First-principles data

isolated system of one neutral boron atom and one neutral titanium atom, lowest-lying state found, unrestricted orbitals
functional: scalar-relativistic r²SCAN
expectation value of S² (0.35 Å apart): 0.75
expectation value of S² (0.4 Å apart): 0.75
expectation value of S² (0.45 Å apart): 0.75
expectation value of S² (0.5 Å apart): 0.75
expectation value of S² (0.6 Å apart): 0.75
expectation value of S² (0.7 Å apart): 0.75

homonuclear pair of neutral oxygen atoms in isolation, lowest-lying state found, unrestricted orbitals
functional: scalar-relativistic r²SCAN
remark: the basis may hold a barely bound electron too tightly
expectation value of S² (0.7 Å apart): 2.00

isolated system of one neutral neon atom and one neutral thallium atom, lowest-lying state found, unrestricted orbitals
functional: scalar-relativistic r²SCAN
expectation value of S² (2 Å apart): 0.75
expectation value of S² (2.2 Å apart): 0.75
expectation value of S² (2.4 Å apart): 0.75
expectation value of S² (2.6 Å apart): 0.75
expectation value of S² (2.8 Å apart): 0.75
expectation value of S² (3 Å apart): 0.75

an isolated pair of neutral He and Os atoms, lowest electronic state found, spin-unrestricted
functional: scalar-relativistic r²SCAN
expectation value of S² (2.4 Å apart): 6.01
expectation value of S² (2.6 Å apart): 6.02
expectation value of S² (2.8 Å apart): 6.02
expectation value of S² (3 Å apart): 6.02

isolated system of one neutral argon atom and one neutral nickel atom, lowest-lying state found, unrestricted orbitals
functional: scalar-relativistic r²SCAN
expectation value of S² (1.8 Å apart): 0.25
expectation value of S² (2 Å apart): 2.01
expectation value of S² (2.2 Å apart): 2.01
expectation value of S² (2.4 Å apart): 2.01
expectation value of S² (2.6 Å apart): 2.01
expectation value of S² (2.8 Å apart): 2.01

isolated system of one neutral sulfur atom and one neutral lead atom, lowest-lying state found, unrestricted orbitals
functional: scalar-relativistic r²SCAN
expectation value of S² (0.3 Å apart): 2.00
expectation value of S² (0.35 Å apart): 2.00
expectation value of S² (0.4 Å apart): 2.00
expectation value of S² (0.45 Å apart): 6.01
expectation value of S² (0.5 Å apart): 2.04
expectation value of S² (0.6 Å apart): 2.00

isolated system of one neutral germanium atom and one neutral xenon atom, lowest-lying state found, unrestricted orbitals
functional: scalar-relativistic r²SCAN
expectation value of S² (2.2 Å apart): 2.01
expectation value of S² (2.4 Å apart): 2.01
expectation value of S² (2.6 Å apart): 2.01
expectation value of S² (2.8 Å apart): 2.01
expectation value of S² (3 Å apart): 2.01

isolated system of one neutral rhodium atom and one neutral cadmium atom, lowest-lying state found, unrestricted orbitals
functional: scalar-relativistic r²SCAN
expectation value of S² (0.35 Å apart): 3.86
expectation value of S² (0.4 Å apart): 8.78
expectation value of S² (0.45 Å apart): 8.82
expectation value of S² (0.5 Å apart): 8.77
expectation value of S² (0.6 Å apart): 0.75
expectation value of S² (0.7 Å apart): 0.76